At the PET-OMat-S (machine-learned potential) level, Pd5PtGeSi2 (Amm2) shows a lowest Γ-point phonon frequency excluding acoustic modes (imaginary reported as negative) of 54.83 1/cm.

At the MACE-MPA-0 (machine-learned potential) level, ordered Hg₀.₅Cd₀.₅Se₀.₅Te₀.₅ (P3m1, trigonal) shows a lowest Γ-point phonon frequency excluding acoustic modes (imaginary reported as negative) of 30.72 1/cm.

According to SevenNet-l3i5 (machine-learned potential), Sr₂PbTiO₆ (P4/mmm, tetragonal) has a lowest Γ-point phonon frequency excluding acoustic modes (imaginary reported as negative) of -286.1 1/cm.

According to PBE+D3(BJ), CdHgPCl (Pmm2, orthorhombic) (+2.4% biaxial strain in the (010) plane, other dimensions held) has a lowest Γ-point phonon frequency excluding acoustic modes (imaginary reported as negative) of 52.98 1/cm.

According to GGA-PBE, In₂AlP₂As (P3m1, trigonal) has a lowest Γ-point phonon frequency excluding acoustic modes (imaginary reported as negative) of 47.37 1/cm.

According to PBE+D3(BJ), ordered InSe₀.₅S₀.₅ (R3m, rhombohedral) (+1.5% uniaxial strain along [0001], other dimensions held) has a lowest Γ-point phonon frequency excluding acoustic modes (imaginary reported as negative) of 40.81 1/cm.

At the GGA-PBEsol level, ordered CdTe₀.₂₅S₀.₇₅ (P4̄3m, cubic) (+2.4% uniaxial strain along [111]) shows a lowest Γ-point phonon frequency excluding acoustic modes (imaginary reported as negative) of 45.79 1/cm.

According to PW91, Li2CuAs (Fm-3m) has a lowest Γ-point phonon frequency excluding acoustic modes (imaginary reported as negative) of 54.84 1/cm.

At the PET-MAD-S 1.6 (machine-learned potential) level, Cs₂RbBiF₆ (Fm3̄m, cubic) (on the lattice of Cs2RbYF6) shows a lowest Γ-point phonon frequency excluding acoustic modes (imaginary reported as negative) of -88.37 1/cm.

According to MACE-MPA-0 (machine-learned potential), Ru5Co4Ni (P4/mmm) has a lowest Γ-point phonon frequency excluding acoustic modes (imaginary reported as negative) of 88.44 1/cm.

At the GGA-PBE level, ordered Al₀.₅In₀.₅ (P6̄m2, hexagonal) shows a lowest Γ-point phonon frequency excluding acoustic modes (imaginary reported as negative) of 53.57 1/cm.

According to rigid-ion Morse (force field), LiAlO2 (P63/mmc) has a lowest Γ-point phonon frequency excluding acoustic modes (imaginary reported as negative) of -177.0 1/cm.

At the BLYP level, wurtzite Si₀.₅Ge₀.₅ (P6₃mc, hexagonal) (+1.2% uniaxial strain along [11-20]) shows a lowest Γ-point phonon frequency excluding acoustic modes (imaginary reported as negative) of 76.76 1/cm.

According to GGA-PBE, Ta3Mo3N4 (P4mm) has a lowest Γ-point phonon frequency excluding acoustic modes (imaginary reported as negative) of 74.20 1/cm.

At the PET-MAD-S 1.6 (machine-learned potential) level, Zr₃NbN₄ (Cmmm, orthorhombic) (+3.38% shear strain between [001] and [010]) shows a lowest Γ-point phonon frequency excluding acoustic modes (imaginary reported as negative) of -68.22 1/cm.

At the MACE-MPA-0 (machine-learned potential) level, ZrGe₂O₆ (C222, orthorhombic) shows a lowest Γ-point phonon frequency excluding acoustic modes (imaginary reported as negative) of -90.23 1/cm.

At the SevenNet-l3i5 (machine-learned potential) level, Li₂Pd₃SeO₈ (R3̄m, rhombohedral) shows a lowest Γ-point phonon frequency excluding acoustic modes (imaginary reported as negative) of -225.9 1/cm.

At the GGA-PBE level, bronze-phase TiO₂ shows a lowest Γ-point phonon frequency excluding acoustic modes (imaginary reported as negative) of 116.2 1/cm.

According to LDA, Janus SnSSe (P3m1, trigonal) has a lowest Γ-point phonon frequency excluding acoustic modes (imaginary reported as negative) of 147.7 1/cm.

At the LDA level, ordered Cd₀.₅Zn₀.₅S₀.₅Se₀.₅ (P3m1, trigonal) (-2.25% biaxial strain in the (0001) plane) shows a lowest Γ-point phonon frequency excluding acoustic modes (imaginary reported as negative) of 43.16 1/cm.

At the GGA-PBEsol level, Al₆PAs₂Sb₃ (P3m1, trigonal) (+2.25% biaxial strain in the (0001) plane) shows a lowest Γ-point phonon frequency excluding acoustic modes (imaginary reported as negative) of 36.28 1/cm.

At the SevenNet-l3i5 (machine-learned potential) level, ordered Hf₀.₅Ti₀.₅C (Pmmn, orthorhombic) shows a lowest Γ-point phonon frequency excluding acoustic modes (imaginary reported as negative) of 124.9 1/cm.

At the rev-vdW-DF2 level, InBN₂ (P6̄m2, hexagonal) shows a lowest Γ-point phonon frequency excluding acoustic modes (imaginary reported as negative) of -516.3 1/cm.

At the GGA-PBEsol level, ordered Ge₀.₅Si₀.₅O₂ (Cmmm, orthorhombic) (-2.4% uniaxial strain along [001]) shows a lowest Γ-point phonon frequency excluding acoustic modes (imaginary reported as negative) of 173.0 1/cm and a one-third of the trace of the high-frequency dielectric tensor of 3.825.

According to r²SCAN, TiBiO₃ (Pm3̄m, cubic) has a lowest Γ-point phonon frequency excluding acoustic modes (imaginary reported as negative) of -100.7 1/cm.

According to GGA-PBEsol, Ti₄CN₃ (Pm3̄m, cubic) (at 7.5 GPa) has a lowest Γ-point phonon frequency excluding acoustic modes (imaginary reported as negative) of 287.0 1/cm.

At the PET-OMat-S (machine-learned potential) level, CoMnTe2 (P-3m1) shows a lowest Γ-point phonon frequency excluding acoustic modes (imaginary reported as negative) of 122.4 1/cm.

At the GGA-PBEsol level, rock salt TiN (Fm3̄m, cubic) (+2% uniaxial strain along [001], other dimensions held) shows a lowest Γ-point phonon frequency excluding acoustic modes (imaginary reported as negative) of 474.6 1/cm.

At the MACE-MPA-0 (machine-learned potential) level, MoN (P63/mmc) (+2% biaxial strain in the (0001) plane, other dimensions held) shows a lowest Γ-point phonon frequency excluding acoustic modes (imaginary reported as negative) of 92.55 1/cm.

According to GGA-PBEsol, CuGaW₂O₈ (P2, monoclinic) has a lowest Γ-point phonon frequency excluding acoustic modes (imaginary reported as negative) of 95.18 1/cm.

According to PET-MAD-S 1.6 (machine-learned potential), antiperovskite Sr₃SnO (Pm3̄m, cubic) (-3% uniaxial strain along [110]) has a lowest Γ-point phonon frequency excluding acoustic modes (imaginary reported as negative) of 86.50 1/cm.

At the GGA-PBEsol level, MoNiSi (F4̄3m, cubic) (on the lattice of MoIrSi) shows a lowest Γ-point phonon frequency excluding acoustic modes (imaginary reported as negative) of 181.7 1/cm.